Calculated properties

[rev-vdW-DF2] Pd_Ta defect at a depth of 3.7 Å in N-terminated ε-TaN(10-11) (remark: metastable, as a structure with a displaced host atom lies over 1 eV lower): height of Pd above the clean surface's top atoms = -3.85 Å, displacement of Pd from the lattice site = 0.47 Å, distance from Pd to the nearest N = 2.12 Å, distance from Pd to the nearest Ta = 2.71 Å, Bader charge of Pd = 0.22 e, largest displacement of a host atom = 0.33 Å